- OH-terminated m-HfO2(-111) (terminal OH: 2.3 nm⁻², bridging OH: 2.3 nm⁻²), surface Hf atom (bonded to 5 O, and to S of the adsorbate; 1.6 Å below the adsorbate-free surface's top heavy atom) beside adsorbed atomic S, surface coverage 0.76 nm⁻²: HSE06 ΔSCF on r2SCAN+rVV10 geometries (remark: its lab check passed, but had no case like this; its calibration, in a metal, may not carry over; a bond of the surface opens; less sure for a transition metal in a compound) Hf 4f7/2 core ionization energy (relative to the vacuum level of the surface with no adsorbate, calibrated using one experimental peak) 21.32 eV